First-principles data

## (100) tetragonal Al2Cd surface (space group I4/mmm), 7.6 Å film
PET-OMAD-S (machine-learned potential) results
surface energy: 0.82 J/m²

## (010) orthorhombic TiNbO4 surface (space group Cmmm), 13.5 Å film
RPBE results
remark: doubtful: it includes the strain energy of another functional's geometry
surface energy: 0.28 J/m²

## (11-20) rhombohedral InGaNAs surface (space group R3m), 3.6 Å film
PET-MAD-S 1.6 (machine-learned potential) results
surface energy: 0.00 J/m²

## (100) orthorhombic ZrTiN surface (space group Pmn21), 7.9 Å film
RPBE results
remark: doubtful: it includes the strain energy of another functional's geometry
surface energy: 2.05 J/m²

## CsTlI2 (space group P-3m1), (10-10) surface, 4.5 Å film
SevenNet-l3i5 (machine-learned potential) results
surface energy: 0.08 J/m²

## (010) orthorhombic ScZrGa2Ge2 surface (space group Amm2), 3.9 Å film
r²SCAN+SOC results
remark: doubtful: it includes the strain energy of another functional's geometry
surface energy: 1.21 J/m²

## (0001) α-Ti surface, 9.3 Å film
EAM (force field) results
surface energy: 1.28 J/m²
lab value: Ti (P63/mmc): mean surface energy = 1.7 J/m²

## rock-salt PbTe (space group Fm-3m), (001) surface, 19.3 Å film
r2SCAN results
remark: doubtful: it includes the strain energy of another functional's geometry
surface energy: 0.21 J/m²